Within r2SCAN on r2SCAN+rVV10 geometries, one triplet O2 molecule in a-TiO2 (at one cell's lowest site, centred 1.81 Å from the nearest atom of the undisturbed glass, closest contact O to O 2.44 Å) (remark: not checked against measurements; a learned potential made the glass; bonds of the glass change; the search can miss sites where the gas takes an electron or reacts) is found to have a solution energy (relative to the free gas, negative if bound) of 0.84 eV.
Within LAK with a full core hole on r2SCAN geometries, an O atom (neighbours Ga at 1.90 Å (which has 4 O), Zn at 2.03 Å (4 O), In at 2.08 Å (4 O), In at 2.41 Å (5 O); 2.58 Å from the defect) at an O vacancy (charge +2; the missing O was bonded to 4 In; nearest metals In at 2.0 Å, In at 2.3 Å, In at 2.3 Å, In at 2.4 Å and Ga at 3.8 Å) in amorphous InGaZnO_x (In/Ga/Zn molar ratio 2/3/1) (1 eV broadening, energy scale calibrated to ZnO's measured peak) (remark: such values missed their lab check; a learned potential made the glass; includes a lasting rearrangement of the glass) is found to have an O K-edge XANES onset energy at σ = 0.25 Mb of 532.16 eV, an O K-edge XAS centroid (528–548 eV) of 538.17 eV, an energy position of peak 1 of 2 in the O K-edge X-ray absorption near-edge structure of 533.9 eV and an O K-edge absorption peak energy (2nd of 2 peaks) of 537.0 eV.
Within r2SCAN, a Ga atom (bonded to 5 O at 1.88 to 2.10 Å) (the lower in coupling of 2 such) in amorphous InGaZnO_x (In/Ga/Zn molar ratio 2/1/1) (defect-free, quenched sample 8) (remark: such values missed their lab check; a learned potential made the glass) is found to have a quadrupole interaction constant C_Q of the ⁷¹Ga nucleus of -18.7 MHz and a quadrupolar asymmetry parameter ηQ of 0.77.
The removal of one surface atom as AsCl3(g) on initially bare In0.5Ga0.5As(110), after adsorbing 8.2 Cl per nm² (1.46 nm² cell) was studied in HSE06//r2SCAN+rVV10 (remark: not checked against measurements; a rebuilt layer, which a real surface needn't reach; an upper bound; the alloy is an ordered stand-in), where its energy cost of removal at the easiest site found, with any ligands abstracted from the surface equals 2.35 eV.
Within r2SCAN+rVV10//rev-vdW-DF2, the reaction cyclo[C(CH2)CHCHCHCH]* → cyclo[C(CH2)CCHCHCH]* + H* on Si-terminated ZrSi2(021) (axes c < a < b) (remark: the same calculation in rev-vdW-DF2 missed its lab check) is found to have an activation energy from the adsorbed reactant of 0.87 eV and a transition-state energy relative to the gas-phase reactant of -1.72 eV.
Interstitial O paired with Ta substituting for Nb in Nb (Im-3m, #229) (108-site supercell) was studied in PBEsol on rescaled r2SCAN geometries (remark: not checked against measurements), where its binding energy Eb in the most energetically favorable arrangement identified (positive values indicate attraction) equals 0.051 eV.
Within r2SCAN+rVV10, wurtzite AlN with Zn on 16.7% of the cation sites and Si on 16.7% of the cation sites ((0001) film at -1% biaxial strain, one quasi-random Al32Zn8Si8N48 cell) is found to have an average Bader charge of Si of 3.15 e.
the protolysis reaction InCl3(g) + (CH3)2NNH2(g) → In(CH3N(CH3)NH)Cl2(g) + HCl(g) was studied in PW6B95-D3(BJ)//ωB97X-D3(BJ), where its enthalpy of reaction at 298 K equals 78.7 kJ/mol.
The etch step (*N)3Si(NH2) + HCl(g) → (*N)2SiCl(NH2) + *NH (HCl breaking the Si-N back bond) on amorphous Si3N4 with 4.3 NH2 and 4.3 NH per nm² (at a site where one Si atom starts bonded to N at 1.73, N at 1.73, N at 1.79, N at 1.79 Å, 1.16 nm² cell) was studied in rev-vdW-DF2//r2SCAN+rVV10 (remark: not checked against measurements; a proton is already shared or passed in the adsorbed state; one patch of a glass that a learned potential made; one site of one small amorphous model; the surface is metastable, as it has a lower form), where its ΔE_ads before reaction (negative if bound) equals -1.26 eV.
Within r2SCAN+rVV10, polar orthorhombic (Pca21) HfO2 with Lu on 6.25% of the cation sites and compensating vacancies on 1.56% of the O sites ((111) film at -2% biaxial strain, one quasi-random Hf30Lu2O63 cell, single domain, axis 1 the long one and 3 along the polarization as counted from fluorite) (remark: not checked against measurements) is found to have an effective d33 of a film clamped by its substrate, along the film normal of -2.56 pm/V.
Within ωB97M-V//ωB97X-D3(BJ), the reactant complex of the gas-phase protolysis Co(tmeda)Cl2 + HN(CH3)2 → Co(N(CH3)2)(tmeda)Cl + HCl (quartet; tmeda: tetramethylethylenediamine) (remark: not checked against measurements) is found to have an enthalpy change from the free reactants at 298 K of -67.2 kJ/mol.
S diffusion along the Σ7 (321)[-111] symmetric tilt grain boundary in fcc Cu was studied in PBEsol (remark: the same calculation in r2SCAN missed its lab check; may depend on the cell's width), where its migration energy of the S interstitial or interstitialcy along [-111] equals 0.94 eV and its migration energy of the S interstitial or interstitialcy along [1-45] equals 0.94 eV.
Within HSE06 on r2SCAN geometries, fluorine replacing carbon at the silicon-core 90° Shockley partial basal dislocation in SiC (P63mc, #186) (4H polytype, Burgers vector 1/3⟨1-100⟩, line along ⟨11-20⟩, glide plane (0001), core structure: glide set, with the single-period reconstruction, one defect per 12.3 Å of line) (remark: the same calculation in r2SCAN missed its lab check in Si; the clean core has a lower form, which was corrected for) is found to have a binding energy to the dislocation (positive = attractive) at a Fermi level 0.76 eV above the VBM of 1.52 eV and a binding energy to the dislocation (positive = attractive) at a Fermi level 2.61 eV above the VBM of 3.05 eV.
Al(C2H5)3 adsorbed on Al/Ni-terminated NiAl(110) precovered with 2.4 dmap per nm² (1.64 nm² cell, dmap: 1-dimethylamino-2-propoxide) was studied in rev-vdW-DF2 (remark: this method missed its lab check on clean surfaces; it may split as it lands; the layer has a lower arrangement that the search missed; the clean surface's cell may differ in width; it binds differently on the clean surface), where its change in adsorbate binding energy from the clean surface (positive = weakened, negative = strengthened) equals 0.65 eV.
The band of the antisymmetric Si-C stretch of CH3 bonded to Si (mixed with the rock of CH3 bonded to Si; one mode per cell) at the reacting site after the step O-H* + SiMe3(NMe2) → O-SiMe3* + HNMe2 on α-quartz SiO2(10-10) with 7.6 vicinal silanols per nm² (1.3 nm² cell) was studied in PBEsol (remark: the product may have lower forms), where its ⟨d⟩ of the stretching bonds equals 1.858 angstrom.
Within PBE0-D3(BJ)/SMD//B3LYP-D4, HF2⁻ attack on a Zr(OH)3-OZr(OH)3 cluster representing ZrO2 with Zr–O bond rupture in aqueous medium (6 further explicit waters, etchant at 1 mol/L, a path on which the metal first binds the new group) (remark: this method missed its lab check; the metal has fewer neighbors than in many solids, so may react far more easily than its film; the metal may hold too few waters; ωB97M-V's barriers on metals are below measured ones; forms with a further bridge, which can be much lower, were left out) is found to have a ΔG‡(25 °C, largest rise from reactants or any earlier minimum) of 56.3 kJ/mol and a log₁₀(k_TST/s⁻¹) per bond (25 °C, [etchant] = 1 M) of 2.9.